Simulation summary

S on Si's site next to interstitial Ni in diamond cubic Si (Fd-3m) (charge +2, C1 symmetry) was studied in PBEsol at r2SCAN's lattice, where its bond length r(S–Ni) at the defect centre (64-site cell, one-point Brillouin-zone sampling) equals 2.158 Å.